First-principles data

(10-11)-oriented, silicon-terminated hexagonal MoSi2 with an atomic fluorine overlayer, surface cell area 1.07 nm²; RPBE//rev-vdW-DF2 (remark: not checked against measurements; the surface itself rearranges); mean formation energy per adsorbate (3.7 per nm², against F2(g)) -3.68 eV; mean formation energy per adsorbate (7.5 per nm², against F2(g)) -3.69 eV; mean formation energy per adsorbate (11.2 per nm², against F2(g)) -3.69 eV
hafnium monosilicide (HfSi) (Pnma), Si_Hf-V_Hf pair; RPBE (remark: the same calculation in r2SCAN missed its lab check on diffusion in compounds; a lower path may exist); migration barrier (along a) 3.56 eV; activation energy of diffusion, formation plus migration (along a, stoichiometric crystal at 300 °C) 8.37 eV; migration barrier (along b) 2.55 eV; activation energy of diffusion, formation plus migration (along b, stoichiometric crystal at 300 °C) 7.36 eV; migration barrier counted from the lowest metastable state on its path (along b) 2.54 eV; migration barrier (along c) 2.83 eV
a 2-atom Bi cluster on Si(100)-(2×1), with one H on each dimer atom, unreacted with the surface; rev-vdW-DF2 (remark: the same calculation in r2SCAN+rVV10 missed its lab check); energy of the heaped or upright form less the flat-lying form 0.00 eV
amorphous SiO2 with 4.1 OH groups/nm², O atom (in H2HfO2; bonded to H and Hf; one of 2 alike) of the adsorbed product of the step O-H* + O-Hf(OH)3* → (O)2Hf(OH)2* + H2O (earlier: HfCl4 binds at O-H and loses Cl as HCl, then H2O replaces the grafted group's Cl with OH, releasing HCl (three times)), surface concentration Γ = 0.69 nm⁻²; PBEsol ΔSCF on r²SCAN+rVV10 geometries (remark: its lab check passed, but had no case like this; one small patch, and a learned potential made the glass; the surface is metastable, as it has a lower form; the product may have lower forms); core-level O 1s binding energy (from the vacuum level of the adsorbate-free surface, calibrated to one measured line) 537.97 eV; core-level O 1s binding-energy shift (relative to the substrate's own line) -0.19 eV
reaction Ru(EtCp)(dmpd)* → Ru(CH3C(CH)CHC(CH2)CH3)(EtCp)* + H* on Ru(0001) precovered with 1.3 (EtCp) per nm², 1.59 nm² cell, dmpd: 2,4-dimethylpentadienyl; rev-vdW-DF2 (remark: the barrier may be too high, as the path starts above the reactants' lowest state); C-H distance in the transition state (breaking bond) 1.40 Å; magnitude of the transition state's imaginary frequency (rigid slab) 120 cm-1; net Bader charge on the adsorbate in the transition state -0.56 e; zero-point correction to the forward barrier -0.27 eV
alumina (Al2O3) (R-3c), corundum lattice, equal triaxial tensile stress; RPBE; hydrostatic tensile stress (at 0.8% mean linear strain) 4.99 GPa; hydrostatic tensile stress (at 2% mean linear strain) 11.5 GPa; hydrostatic tensile stress (at 4% mean linear strain) 20.3 GPa; hydrostatic tensile stress (at 6% mean linear strain) 26.8 GPa; hydrostatic tensile stress (at 8% mean linear strain) 31.5 GPa
non-crystalline Ga-Zn oxide of metal composition Ga:Zn = 1:2, O atom (bonded to 2 Ga and 2 Zn; 3.55 Å from the defect) at an O vacancy (charge 0; the missing O was bonded to 1 Ga and 3 Zn; nearest metals Zn at 1.5 Å, Ga at 1.7 Å, Zn at 2.0 Å, Zn at 3.1 Å and Zn at 3.2 Å); DFT-r2SCAN (remark: not checked against measurements; a learned potential made the glass; with the core hole its sign may differ); initial-state O 1s binding-energy shift (relative to its element's mean in the defect-free film) 0.65 eV; initial-state O 1s binding-energy shift (relative to the same atom without the defect) 0.00 eV
FE PbTiO3 (tetragonal, P4mm, (001) orientation) contacted on both sides by VN(001) electrodes shorted together, 17 cation planes thick, ending in PbO, rock-salt VN strained to fit the film, abrupt single-domain model, planes counted from the interface that the polarization points away from; r²SCAN+rVV10 (remark: not checked against measurements; the electrode is strained by up to 5.3%); mean cation Bader charge in cation plane 13 1.43 e; mean cation Bader charge in cation plane 14 2.28 e; mean cation Bader charge in cation plane 15 1.42 e; mean cation Bader charge in cation plane 16 2.27 e; mean cation Bader charge in cation plane 17 1.06 e
gas-phase dissociative electron attachment e⁻ + SnMe2Br → SnMe2⁻ + Br; B2GP-PLYP-D3(BJ)//ωB97X-D3(BJ) (remark: not checked against measurements); thermochemical threshold energy at 0 K 1.73 eV
Bi3Sr2 (Pnna), DFT structure at the r2SCAN level, a axis longest and c shortest; r²SCAN + Boltzmann transport with a constant mean free path (remark: not checked against measurements; without dispersion, so weakly bound layers or chains may lie too far apart); transverse orbital magnetoresistance Δρ/ρ (averaged over three axes, with field times mean free path at 100 T nm) 3.5 %; transverse orbital magnetoresistance Δρ/ρ (averaged over three axes, with field times mean free path at 1000 T nm) 130 %; longitudinal orbital magnetoresistance Δρ/ρ (averaged over three axes, with field times mean free path at 100 T nm) 1.0 %; longitudinal orbital magnetoresistance Δρ/ρ (averaged over three axes, with field times mean free path at 1000 T nm) 9.3 %
elementary step Ti(NH3)Br3* → TiBr3* + NH3* on TiN(100) with mixed N/Ti termination; rev-vdW-DF2 (remark: this method puts whole depositions too far uphill); reaction energy (each species adsorbed separately) 0.28 eV
monoclinic hafnium oxide (P21/c), H in an interstitial position neighboring La on the Hf site (H(i)–La(Hf)), charge -1, spin 1/2, about C1 symmetry, nucleus: La with 7 O at 2.24 to 2.48 Å and 1 H at 2.83 Å, part of the defect, 3.51 Å from the atom with the most spin; DFT-HSE06 (remark: hardly checked against measurements for such a metal; this charge is never the stable one; the isotropic part lacks core polarization); principal ¹³⁹La hyperfine value (smallest in size) -0.60 MHz; principal ¹³⁹La hyperfine value (middle in size) -2.64 MHz; principal ¹³⁹La hyperfine value (largest in size) -3.10 MHz
TaCl5 adsorbed on Si0.5Ge0.5(100), with OH on each dimer's Si and H on its Ge, on alternate sides of the row, coverage 0.82 per nm², intact; r²SCAN+rVV10 (remark: one random arrangement of the alloy); shortest bond from adsorbate Ta to surface O 2.19 Å; shortest hydrogen bond (O-H···Cl, from the surface's H to the acceptor) 2.35 Å; largest change in Ta-Cl bond length on adsorption 0.085 Å
gas-phase dissociative ionization e⁻ + SbMe2(iPr) → SbMe2 + iPr⁺ + 2 e⁻; CCSD(T)//ωB97X-D3(BJ) (remark: not checked against measurements); thermochemical threshold energy at 0 K 9.69 eV
SiH3OC(CH3)(CHC(CH3)(O)) on Co(0001); r²SCAN+rVV10//rev-vdW-DF2 (remark: the same calculation in rev-vdW-DF2 missed its lab check on binding energies; a lower, chelated state may have been missed; some starts fell apart, so it may be short-lived); harmonic free energy of adsorption at 10 Pa (200 °C) 0.10 eV; harmonic free energy of adsorption at 10 Pa (300 °C) 0.36 eV; harmonic free energy of adsorption at 10 Pa (400 °C) 0.62 eV
one Ir atom on suspended single-layer h-BN with a 21.8° tilt GB made of 5-7 rings, B-B bonded, relaxed adsorption geometry, approach from above; r²SCAN+rVV10 (remark: this method missed its lab check); height above the sheet's mid-plane 2.06 Å
polar Pca2₁ ZrO2 containing Mg on 3.12% of cation sites together with compensating O-site vacancies on 1.56% of O sites, (111) layer under equibiaxial strain of -2%, one Zr31MgO63 special quasi-random cell, domain-wall-free switching with interchange of spacer and polar sublayers; DFT-PBEsol (remark: not checked against measurements); switching barrier 37.6 meV per formula unit; energy of the reversed state relative to the start, with the dopants left in place 27.3 meV per formula unit; spontaneous polarization (half the charge switched along c) 53.0 μC/cm²
interstitial H near the Al2O3/GaN(0001) interface, interface 1: Ga-face GaN(0001)/Al2O3, 1.3 Å into GaN, coordination: 1 N (q = +1), 1 Ga (q = -1); DFT-HSE06 (remark: one site in one model; the H stays a proton, with its electrons on the stack's own atoms; this method missed its lab check); isotropic Ga-69 hyperfine coupling of the atom with the most spin (charge state 0) 3619.3 MHz
[Te(HPO4)(OH)5]⁻ in aqueous solution, octahedral, singlet, ligand bound by 1 phosphoryl O, protonated at phosphoryl O; ligand, in any protonation state: phosphate; B3LYP-D4/C-PCM with no outer waters; bond length from Te to the ligand's phosphoryl O 1.997 Å; shortest bond length from Te to hydroxide 1.942 Å; longest bond length from Te to hydroxide 1.989 Å
wurtzite GaN doped with 16.7% Sc on the cation sites, (0001) film under -3% biaxial strain, one quasirandom Ga40Sc8N48 supercell, lowest of the unconstrained polarization-reversal paths found, 48 f.u. reversed; DFT-r2SCAN (remark: not checked against measurements); switching barrier 109.3 meV per formula unit
In-Ga-Zn oxide (amorphous, 1:3:2 metal atomic ratio), H that isn't a hydroxyl's at an O vacancy holding one H (charge 0; with one electron trapped on metals); HSE06 on r²SCAN geometries (remark: not checked against measurements; a learned potential made the glass; such forms are almost never the stable ones; some sites may ionize in a larger cell); isotropic ¹H hyperfine coupling (mean over the 6 sites where it's bonded to 1 Ga and 1 Zn) 72 MHz
SiClI3 adsorbed on Ni/Si-terminated NiSi(111); r²SCAN+rVV10//rev-vdW-DF2 (remark: the same calculation in rev-vdW-DF2 missed its lab check); adsorption energy (negative if bound) -0.81 eV; formation energy (against HCl(g), SiH4(g), HI(g) and H2(g)) -3.67 eV
N vacancy in the near-interface region of a SiO2/Si3N4 heterostructure, 3.6 Å from interface 2 in a-Si3N4, coordinated by 3 Si; TASK (remark: one site in one model; not converged with the cell's size; the same calculation in HSE06 missed its lab check); effective correlation energy U (charge 0) 1.52 eV
dissociation of adsorbed CH3C(CH2)CH3 into adsorbed CH3C(CH)CH3 and H on Rh(111); harmonic transition-state theory on RPBE//rev-vdW-DF2; log10 of the forward rate constant in s⁻¹ (200 °C) 9.4; log10 of the forward rate constant in s⁻¹ (300 °C) 10.0; log10 of the forward rate constant in s⁻¹ (400 °C) 10.4; log10 of the backward rate constant in s⁻¹ (300 °C, per site at unit coverages) 8.1; log10 of the reaction probability per collision from the gas (300 °C) -7.6
Hf2Si2O5N2 (amorphous), reaction Hf-O + H2O → Hf-OH + H-O of one molecule with one Hf-O bond, at one 1.96 Å bond picked for a low product, with the attacked Hf bonded to 6 O, and the leaving O to 2 Hf at an angle of 147° to the bond, at the transition state; r²SCAN+rVV10 (remark: a learned potential made the glass; other bonds change too; the attacked bond doesn't fully break); imaginary wavenumber with the rest of the glass held still 888 cm-1; distance from the attacked Hf to the leaving O 2.05 Å; distance from the attacked Hf to the molecule's O 2.34 Å; distance from the molecule's O to the transferred H 1.20 Å; distance from the leaving O to the transferred H 1.28 Å
an isolated pair of neutral C and I atoms, lowest electronic state found, head-on collision, by centre-of-mass energy; scalar-relativistic CCSD(T) (remark: not checked against measurements); distance of closest approach (at 1000 eV) 0.4374 Å; distance of closest approach (at 3000 eV) 0.2762 Å
gas-phase reaction Te(OEt)2 → Te(OH)(OEt) + C2H4; ωB97M(2)//PBE0-D3(BJ) (remark: not checked against measurements); reaction enthalpy at 298 K 66.2 kJ/mol
perovskite-type CaTiO3 with 1 Ca atom and 1 O atom removed from a cell of 8 formula units, lowest-energy configuration found, zero stress, space group Pm, pseudocubic axes a ≤ b ≤ c, single-domain response at 0 K and constant strain; DFT (LDA) (remark: the same calculation in r2SCAN+rVV10 missed its lab check; functionals disagree over twofold along one direction; functionals give different space groups; the cell is polar, so this may be a frozen ferroelectric's response; r2SCAN+rVV10 overestimates undoped CaTiO3's permittivity); mean static permittivity 123; static permittivity along a 66.3; static permittivity along b 49.7; static permittivity along c 254
Hf(NH2)(ads) → Hf(ads) + NH2(ads) on HfN(100) with mixed Hf/N termination; harmonic transition-state theory on rev-vdW-DF2 (remark: this method missed its lab check on barriers; the program warned about an electronic state); log10 of the forward rate constant in s⁻¹ (200 °C) 0.0; log10 of the forward rate constant in s⁻¹ (300 °C) 2.2; log10 of the forward rate constant in s⁻¹ (400 °C) 3.8; log10 of the backward rate constant in s⁻¹ (300 °C, per site at unit coverages) 11.5
second transition state in the aqueous cleavage of the Si-Si bond of Si(SiH3)F2-SiH3 (a cluster model of silicon) by HF with HCl, 3 further explicit waters, etchant at 1 mol/L, its parts already together, associative path; at this point: Si-Si breaks and H transfer; ωB97M-V/SMD//B3LYP-D4; Si-Si Wiberg bond order (bond to the leaving group) 0.34; intrinsic atomic orbital charge on the central Si 1.54 e; intrinsic atomic orbital charge on the leaving Si -0.15 e
gaseous AgMe, name: methylsilver; ωB97M-V//ωB97X-D3(BJ); change in the cation's energy on relaxing from the neutral's geometry -0.25 eV; change in the anion's energy on relaxing from the neutral's geometry -0.04 eV
carbon (C) (Fd-3m), substitutional B solute on the C site at a coherent (111) twin boundary, net charge -1 e; DFT-r2SCAN; Bader charge of B (on the site nearest the fault plane) 1.99 e; distance from B to its nearest atom (on the site nearest the fault plane) 1.58 Å; Bader charge of B (far from the fault) 2.00 e; distance from B to its nearest atom (far from the fault) 1.579 Å